Task: estimate the PBEsol result for rock-salt PbTe [Fm-3m].
Answer: shear modulus (Hill average) 27.57 GPa, Young's modulus (Hill average) 68.74 GPa, elastic constant C11 126.9 GPa, elastic constant C12 4.34 GPa and elastic constant C44 15.08 GPa
When PbTe (Fm-3m) is measured, the shear modulus is 21.1 GPa (300 K, from measured sound speeds, ultrasonic pulse-echo), the Young's modulus is 56 GPa (cubic, 293 K, polycrystal average from single-crystal data), the C11 is 107.95 GPa (altaite, 298 K), the C12 is 7.7 GPa (300 K) and the C44 is 13.43 GPa (rock salt, 300 K).

Task: estimate the PET-OMAD-S (machine-learned potential) result for Cd3Zn3S5Se [#8].
Answer: shear modulus (Hill average) 22.66 GPa and Young's modulus (Hill average) 60.83 GPa

Q: What does PBE give for Al3PBiSb [P3m1]?
A: The shear modulus (Hill average) is 27.19 GPa, the Young's modulus (Hill average) is 69.41 GPa, the elastic constant C11 is 89.50 GPa, the elastic constant C12 is 36.93 GPa, the elastic constant C13 is 26.53 GPa and the elastic constant C33 is 107.2 GPa.

Q: What does PET-MAD-S 1.6 (machine-learned potential) give for Ag2CuAl [#25]?
A: The shear modulus (Hill average) is 36.75 GPa, the Young's modulus (Hill average) is 99.02 GPa, the Poisson's ratio (Hill average) is 0.347, the longitudinal speed of sound in a polycrystal is 4.319 km/s, the transverse speed of sound in a polycrystal is 2.089 km/s and the elastic Debye temperature is 282.8 K.

Q: What does PBEsol give for In2Al2As3P [Pm]?
A: The shear modulus (Hill average) is 33.95 GPa, the Young's modulus (Hill average) is 87.01 GPa, the Poisson's ratio (Hill average) is 0.281, the Vickers hardness (empirical estimate) is 5.126 GPa and the longitudinal speed of sound in a polycrystal is 4.953 km/s.

Q: What does PBE give for CsBa2AsBr2 [#187]?
A: The shear modulus (Hill average) is 9.96 GPa, the Young's modulus (Hill average) is 25.55 GPa, the elastic constant C11 is 33.73 GPa, the elastic constant C12 is 15.66 GPa and the elastic constant C13 is 9.91 GPa.

Q: What does EAM (force field) give for CsCl-type TaW?
A: The shear modulus (Hill average) is 103.1 GPa, the Young's modulus (Hill average) is 271.1 GPa, the energy relative to the Cmmm structure is 27.02 meV/atom, the Poisson's ratio (Hill average) is 0.314, the longitudinal speed of sound in a polycrystal is 4.590 km/s and the transverse speed of sound in a polycrystal is 2.390 km/s.

Task: estimate the SevenNet-0 (machine-learned potential) result for GeSc2Te4 [#119].
Answer: shear modulus (Hill average) 20.18 GPa, Young's modulus (Hill average) 51.69 GPa, elastic constant C11 87.42 GPa, elastic constant C12 21.64 GPa, elastic constant C13 13.08 GPa and elastic constant C33 83.73 GPa

Task: estimate the PBE result for diamond (carbon).
Answer: shear modulus (Hill average) 520.7 GPa, Young's modulus (Hill average) 1113 GPa, elastic constant C11 1053 GPa, elastic constant C12 119.0 GPa and elastic constant C44 560.0 GPa
As measured, it has a shear modulus of 540 GPa (diamond), a Young's modulus of 1000 GPa (diamond, type IIa), a C11 of 1079.9 GPa (diamond, single crystal, isotopically pure 12C (13C fraction 0.0), Brillouin scattering), a C12 of 124.4 GPa (diamond, single crystal, 300.7 K) and a C44 of 577.4 GPa (cubic, 298 K).

Task: estimate the PET-OMAD-S (machine-learned potential) result for Mg3Zn3SSe5 [#156].
Answer: shear modulus (Hill average) 17.89 GPa, Young's modulus (Hill average) 48.31 GPa, elastic constant C11 79.59 GPa, elastic constant C12 41.77 GPa, elastic constant C13 35.49 GPa and elastic constant C33 99.62 GPa

Q: What does LDA give for Ga4Te2SeS [#156]?
A: The shear modulus (Hill average) is 16.86 GPa, the Young's modulus (Hill average) is 42.91 GPa, the elastic constant C11 is 88.15 GPa, the elastic constant C12 is 26.65 GPa and the elastic constant C13 is 15.45 GPa.

Task: estimate the LDA result for CdI2-type tin diselenide.
Answer: shear modulus (Hill average) 20.69 GPa, Young's modulus (Hill average) 52.47 GPa, elastic constant C11 114.3 GPa, elastic constant C12 32.42 GPa and elastic constant C13 22.52 GPa